Crystal	Space group	Functional	Remark	Result
CsTlCu2Br2Cl2	C2	HSEsol+SOC	-	hole mass (harmonic mean over directions) 1.478 m_e; highest zone-centre vibration of the computed cell 394.9 cm⁻¹
Au2ZnSiSe2Te2	C2	GGA-PBEsol	doubtful	hole mass (harmonic mean over directions) 0.680 m_e
BeCd3Se2Te2	Pmm2	r²SCAN+rVV10	-	hole mass (harmonic mean over directions) 0.252 m_e
Na2InSbI3Br3	P1	r²SCAN	-	hole mass (harmonic mean over directions) 0.411 m_e; highest zone-centre vibration of the computed cell 163.4 cm⁻¹; energy of mixing from Na2InSbI6 and Na2InSbBr6 in the R3 structure 11.72 meV/atom
Au2Al2SSe3	C2	LDA	doubtful	hole mass (harmonic mean over directions) 0.647 m_e
Mg4CdZnO6	P-3m1	LDA	-	hole mass (harmonic mean over directions) 1.256 m_e
Sc2O2S	P-3m1	WC	-	hole mass (harmonic mean over directions) 0.687 m_e
GaAsS4	I-4	TASK	doubtful	hole mass (harmonic mean over directions) 1.077 m_e
Cd3SbBrCl2	Pm	r²SCAN	-	hole mass (harmonic mean over directions) 0.267 m_e; highest zone-centre vibration of the computed cell 207.2 cm⁻¹; energy of mixing from Cd3SbBr3 and Cd3SbCl3 in the Pm structure -0.702 meV/atom
ScSb3STe5	Pm	rVV10	-	hole mass (harmonic mean over directions) 0.186 m_e; shear modulus (Hill average) 18.15 GPa; Young's modulus (Hill average) 45.51 GPa; Poisson's ratio (Hill average) 0.254
BAl4Sb5	I-4	GGA-PBEsol	-	hole mass (harmonic mean over directions) 0.174 m_e; shear modulus (Hill average) 34.39 GPa; Young's modulus (Hill average) 86.80 GPa; elastic constant C11 98.80 GPa; elastic constant C12 37.32 GPa
Ag2CdSiS2Se2	Fmm2	GGA-PBEsol	-	hole mass (harmonic mean over directions) 0.630 m_e; shear modulus (Hill average) 16.79 GPa; Young's modulus (Hill average) 46.25 GPa; Poisson's ratio (Hill average) 0.377; longitudinal speed of sound in a polycrystal 4.062 km/s
Ba2SrSiO5	I4/mcm	LDA	doubtful	hole mass (harmonic mean over directions) 1.103 m_e
YHSe2	Pmn21	vdW-DF3-opt1	-	hole mass (harmonic mean over directions) 0.475 m_e; shear modulus (Hill average) 17.48 GPa; Young's modulus (Hill average) 43.34 GPa; Poisson's ratio (Hill average) 0.239
Rb2GeClBr3	Immm	AM05	-	hole mass (harmonic mean over directions) 0.172 m_e
NaPS	P21/m	optPBE-vdW	-	hole mass (harmonic mean over directions) 0.423 m_e